DFT results

ordinary near-interfacial Si-Si bond in atomistic model 2 of SiO2 on a Si(001) substrate, 1.9 Å into the Si from interface 1, at a site bonded to 2 O + 2 Si by HSE (remark: one site in one model; shallow levels aren't counted) → stable charge across the gap of Si 0.00 e